{"formula": "the reaction CH3NH* → CH3* + NH* on Mo/Si-terminated tetragonal MoSi2(110)", "xc": "rev-vdW-DF2", "remark": "not checked against measurements", "reaction energy E_rxn, non-interacting separate adsorbates [eV]": -0.54}